Calculated properties

Within PBEsol ΔSCF on r2SCAN+rVV10 geometries, a surface Hf atom (bonded to 4 O and 2 H; 0.9 Å below the adsorbate-free surface's top heavy atom) beside reacted SiH3(NiPr2) (split into C6H16NSi (on Hf and O) and H (on Hf)) on pristine (001) facet of m-HfO2 (adsorbed at a surface density of 0.95 × 10¹⁴ per cm²) (remark: its lab check passed, but had no case like this; the surface is metastable, as it has a lower form; other products may be lower; less sure for a transition metal in a compound) is found to have a binding energy offset of the hafnium 4f7/2 photoemission peak from the substrate's own peak of -0.13 eV.